ωB97M-V/SMD//B3LYP-D4 with no outer waters run on aqueous-phase [NbO(C2H3O2)(C2H4O2)(OH)2(H2O)], distorted octahedral, singlet, ligand bound by 2 carboxyl O, protonated at carboxyl O; ligand, in any protonation state: acetate finished: Nb partial atomic charge (IAO) = 1.81 e, IAO fragment charge of the C2H4O2 ligand = 0.07 e, IAO fragment charge of the C2H3O2 ligand = -0.52 e, IAO charge on the oxo ligand = -0.66 e, total IAO partial charge of the H₂O ligand = 0.12 e, average intrinsic atomic orbital (IAO) charge per OH ligand = -0.41 e